DFT results

| Formula | System | Method | Remark | Result |
|---|---|---|---|---|
| α-cristobalite SiO2(101) with 4.9 single silanols per nm² | reaction O-WF5* + N2H4 → O-WF4(NHNH2)* + HF (co-reactant's ligand exchange; following O-H* + WF6 → O-WF5* + HF; the grafted W is bonded to one O of the surface), 1.63 nm² cell | r²SCAN+rVV10 | - | lower bound on the TS imaginary frequency 566 cm-1 |
| Si$_{0.5}$Ge$_{0.5}$(100)(2×1) with two H per dimer (one on each atom) | etch step (*GeH)(*Si)2Si(OH) + H2O(g) + H2O(g) → (*GeH)(*Si)Si(OH)2 + *SiH + H2O(g) (H2O breaking the Si-Si back bond, with a second H2O as the proton's relay), initial coordination shell of Si: O at 1.66 Å, two Si at 2.35 and 2.36 Å, Ge at 2.47 Å, rupture of the 2.36 Å bond, supercell area 1.22 nm² | r²SCAN+rVV10 | one random arrangement of the alloy | TS imaginary frequency (lower bound) 451 cm-1 |